DFT results

Q: What does r²SCAN molecular dynamics give for the recoil ejection of Si(OH) from the surface of mixed NH2/OH/NH-terminated a-Si2N2O (1.7, 3.4 and 3.4 per nm² respectively) (kick along the outward normal to the group Si(OH) as a whole, which has 1 Si-O and 2 Si-N bonds to the surface and whose Si lies 2.26 Å below the highest atom, 1.18 nm² cell at 0 K) (remark: not checked against measurements; a learned potential made the glass)?
A: The outward kinetic energy left to the fragment of 1 Si, 1 N, 2 H and 1 O once it has escaped (estimated after a recoil of 21.47 eV) is 1.77 eV and the outward kinetic energy left to the fragment of 1 Si, 1 N, 2 H and 1 O once it has escaped (estimated after a recoil of 24.34 eV) is 5.06 eV.